First-principles data

At the r²SCAN level, Er$_3$Cu$_3$Sb$_4$ in No. 220 (elements: Cu and Er) (remark: another defect is cheaper) shows a ΔE for the lowest-energy Cu↔Er site swap of 6.26 eV.

At the PET-MAD, by classical dynamics level, MnP-type IrSi in Pnma (temperature: 1600) shows a mean linear thermal expansion coefficient from 300 to 1600 K by molecular dynamics with a universal interatomic potential of 8.5 10⁻⁶/K.

At the r²SCAN level, AlNbO$_4$ in No. 60 shows a theoretical density of 5.07 g/cm^3, a formation energy ΔE$_{cp}$ relative to the most competing phases of 17 meV atom⁻¹ and a cohesive energy (E$_{coh}$) of 6.64 eV/atom.

At the a fit to the RPA's screening (on r2SCAN's bands) level, Ag$_2$SiSe$_3$ in No. 14 shows an inverse screening radius of 1.22 Å⁻¹.

According to r²SCAN, a neutral N vacancy in LiSr$_4$B$_3$N$_6$ in No. 229 (remark: unsure) has a M$_{tot}$(with vacancy) − M$_{tot}$(pristine) of 0.00 μB.

At the r²SCAN level, Sc$_3$Os$_2$Tl in No. 164 shows a theoretical density of 10.95 g/cm^3, a formation energy ΔE$_{cp}$ relative to the most competing phases of 106 meV atom⁻¹, a cohesive energy (E$_{coh}$) of 5.43 eV/atom and a density of states at the Fermi level of 0.44 per eV per atom.

According to a search for surface states (r2SCAN), MgSn2O5 in Cmcm has a calculated energy depth to which empty surface states extend into the bandgap of 0.00 eV, a calculated intrusion of filled surface bands into the bulk gap of 0.07 eV and a calculated total in-gap energy width of surface states of 0.07 eV.

At the r²SCAN level, a (021)-oriented Fe$_3$Ni surface in No. 65 shows a workfunction of 4.37 eV.

According to r2SCAN+rVV10, In$_4$As$_3$P in No. 215 has a theoretical density of 5.41 g/cm^3, a formation energy ΔE$_{cp}$ relative to the most competing phases of 3 meV atom⁻¹ and a cohesive energy (E$_{coh}$) of 3.26 eV/atom.

At the r²SCAN level, NaNdO2 in R-3m (remark: 4f moments left out) shows a magnetization M of 0.00 μB/atom.

According to r²SCAN, the (10-17) surface of AgRhS2 in R3m has a γ$_{surf}$ of 0.70 J m-2.

At the RPBE level, a (301)-oriented Co$_5$Ni$_4$ surface in No. 139 shows a RPBE adsorption energy of H of -0.39 eV.

At the r2SCAN+rVV10 level, AuIrSe$_4$ in No. 10 shows a theoretical density of 9.05 g/cm^3, a formation energy ΔE$_{cp}$ relative to the most competing phases of -37 meV atom⁻¹ and a cohesive energy (E$_{coh}$) of 3.96 eV/atom.

According to r²SCAN, LuPd$_2$Ge in No. 62 has a shear modulus of 51 GPa and a Young modulus of 135 GPa.

According to r2SCAN+rVV10, NiOsSb$_6$ in No. 12 has a magnetization M of 0.00 μB/atom.

At the r²SCAN level, MgPt$_{15}$Si$_8$ in No. 119 shows a theoretical density of 14.09 g/cm^3, a formation energy ΔE$_{cp}$ relative to the most competing phases of 57 meV atom⁻¹, a cohesive energy (E$_{coh}$) of 5.90 eV/atom and a density of states at the Fermi level of 0.34 per eV per atom.

At the r²SCAN level, Zr$_3$TaFe$_8$ in No. 160 shows a maximum local magnetic moment of 2.49 μB, a spontaneous magnetization of 0.98 T, an unsigned degree of spin polarisation at E$_F$ of 9 % and a ferromagnetic stabilization energy relative to the lowest competing magnetic order of 91 meV per magnetic atom.

At the r²SCAN level, KHC5O4S2 in P21/c shows a shear modulus of 6 GPa and a Young modulus of 16 GPa.

At the PBEsol, at the ground state's structure level, Rb$_2$CaH$_4$ in No. 139 shows an estimated depth of the Ce³⁺ 5d level below the conduction band edge of 1.90 eV.

According to HSE06, GdBiO$_3$ in No. 148 has a cell volume per atom of 16.1 A^3/atom.

According to r²SCAN, a (103)-oriented ThMn$_2$Si$_2$ surface in No. 139 has a γ$_{surf}$ of 1.43 J m-2.

According to r²SCAN, RbTbSe$_4$ in No. 125 has a cell volume per atom of 28.4 A^3/atom.

At the band alignment in G0W0 (on r2SCAN's bands) level, a (001)-oriented Tl$_5$Hg$_2$I$_4$Br$_5$ surface in No. 140 shows a quasiparticle ionisation energy (IE) from G_0W_0 of 6.80 eV and an E$_{vac}$ − E$_{CBM}$ (G0W0, most stable face) of 3.29 eV.

At the r²SCAN level, NiVO$_4$ in No. 12 shows a B$_0$ of 145 GPa.

At the self-consistent phonons (a learned potential corrected by r2SCAN, on DFT's structure as the potential relaxed it when warm) level, TaS in No. 187 (temperature: 300) shows a static ω$_{min}$ in the supercell (SCPH, r2SCAN-corrected ML potential, T = 300 K) of 46 cm^-1, a static ω of the softest cell-doubling phonon (T = 300 K, SCPH, r²SCAN-corrected ML potential) of 87 cm^-1, a static frequency of the lowest Γ-point optical phonon at room temperature from SCPH with an r2SCAN-corrected potential of 322 cm^-1, a SCPH anharmonicity parameter σ at room temperature with quantum nuclear motion, using an interatomic potential corrected to the r2SCAN level of 0.21, a volume at room temperature from SCPH with an r2SCAN-corrected machine-learned potential of 15.49 A^3/atom and a SCPH phonon free energy at room temperature using a machine-learned potential corrected to r2SCAN of -2.5 meV atom⁻¹.

At the r²SCAN level, La$_3$GdO$_6$ in No. 206 (remark: the magnetic order is undecided) shows a magnetization M of 0.70 μB/atom.

At the HSE06 level, W$_{18}$Se$_{35}$S in No. 156 shows a bandgap calculated with spin–orbit coupling (SOC) of 1.41 eV.

At the r2SCAN+U level, SrV$_4$O$_9$ in No. 85 shows a theoretical density of 3.89 g/cm^3 and a formation energy ΔE$_{cp}$ relative to the most competing phases of 17 meV atom⁻¹.

At the r²SCAN level, Li in dilute solid solution in tetragonal WB shows a lithium heat of solution of -0.49 eV, a Li solution enthalpy at saturation of -0.12 eV and a volume change per Li solute atom of -2.6 Å³.

At the r²SCAN level, TiRhSi in No. 62 shows an average vacancy-set energy of 2.24 eV.

At the r2SCAN+rVV10 level, Tb5SiSe5 in C2/m (remark: 4f moments left out) shows a magnetization M of 0.00 μB/atom.

According to r²SCAN, CuHg2AlTe4 in I-4 has a B$_0$ of 47 GPa.